Computed values

Crystal; Symmetry; Functional; Result
C10H3Cl6NO; No. 4; r2SCAN + SOC; "spin splitting ΔEVB 0.00 meV; spin splitting of the conduction band 0.00 meV"
C9H7N7; No. 7; r2SCAN + SOC; "spin splitting ΔEVB 0.00 meV; spin splitting of the conduction band 0.00 meV"
AsCe2NO; No. 156; r2SCAN + SOC; "spin splitting ΔEVB 0.00 meV; spin splitting of the conduction band 0.00 meV"
PbBe2(BO3)2; P-1; r2SCAN + SOC; "spin splitting ΔEVB 0.00 meV; k-linear spin-splitting coefficient of the valence band 0.00 eV Å; spin splitting of the conduction band 0.00 meV; SOC-induced spin-splitting parameter α (conduction band) 0.00 eV Å"
C16H24B2P2; No. 2; r2SCAN + SOC; "spin splitting ΔEVB 0.00 meV; k-linear spin-splitting coefficient of the valence band 0.00 eV Å; spin splitting of the conduction band 0.00 meV; SOC-induced spin-splitting parameter α (conduction band) 0.00 eV Å"
Rb3TlI4 (rubidium thallium iodide); No. 139; r2SCAN + SOC; "spin splitting ΔEVB 0.00 meV; k-linear spin-splitting coefficient of the valence band 0.00 eV Å; spin splitting of the conduction band 0.00 meV; SOC-induced spin-splitting parameter α (conduction band) 0.00 eV Å"
K3Na3PbCl8 (potassium sodium lead chloride); No. 166; r2SCAN + SOC; "spin splitting ΔEVB 0.00 meV; k-linear spin-splitting coefficient of the valence band 0.00 eV Å; spin splitting of the conduction band 0.00 meV; SOC-induced spin-splitting parameter α (conduction band) 0.00 eV Å"
Li2O11P2V2; No. 18; r2SCAN + SOC; "spin splitting ΔEVB 0.00 meV; spin splitting of the conduction band 0.00 meV"
F8Nb2O; No. 13; r2SCAN + SOC; "spin splitting ΔEVB 0.00 meV; k-linear spin-splitting coefficient of the valence band 0.00 eV Å; spin splitting of the conduction band 0.00 meV; SOC-induced spin-splitting parameter α (conduction band) 0.00 eV Å"
MgTiIrIn intermetallic; No. 216; r2SCAN + SOC; "spin splitting ΔEVB 0.00 meV; spin splitting of the conduction band 16 meV; SOC-induced spin-splitting parameter α (conduction band) 0.14 eV Å"
O4Y2; No. 12; r2SCAN + SOC; "spin splitting ΔEVB 0.00 meV; k-linear spin-splitting coefficient of the valence band 0.00 eV Å; spin splitting of the conduction band 0.00 meV; SOC-induced spin-splitting parameter α (conduction band) 0.00 eV Å"
BaSrGa4O8 (barium strontium gallium oxide); No. 162; r2SCAN + SOC; "spin splitting ΔEVB 0.00 meV; k-linear spin-splitting coefficient of the valence band 0.00 eV Å; spin splitting of the conduction band 0.00 meV; SOC-induced spin-splitting parameter α (conduction band) 0.00 eV Å"
C2H2BF3IN; P21/c; r2SCAN + SOC; "spin splitting ΔEVB 0.00 meV; k-linear spin-splitting coefficient of the valence band 0.00 eV Å; spin splitting of the conduction band 0.00 meV; SOC-induced spin-splitting parameter α (conduction band) 0.00 eV Å"
LaNb(PO4)2(SO4); Cc; r2SCAN + SOC; "spin splitting ΔEVB 0.00 meV; spin splitting of the conduction band 0.00 meV"
Cl2I2In2Sn; No. 71; r2SCAN + SOC; "spin splitting ΔEVB 0.00 meV; k-linear spin-splitting coefficient of the valence band 0.00 eV Å; spin splitting of the conduction band 0.00 meV; SOC-induced spin-splitting parameter α (conduction band) 0.00 eV Å"
GeLi4O6Pb; No. 5; r2SCAN + SOC; "spin splitting ΔEVB 20 meV; spin splitting of the conduction band 0.00 meV"